Simulation summary

Crystal	Space group	System	Theory	Remark	Theoretical strength in shear τ_th (estimated at the strain of the r²SCAN stress peak) [GPa]
germanium monotelluride	No. 160	polar rhombohedral structure, shear along [-12-10] on (0001), other stresses fully relaxed	HSE06 on r²SCAN geometries	the same calculation in r2SCAN missed its lab check; a rough estimate, from a coarse k-mesh; the functionals may not fail in the same way	0.97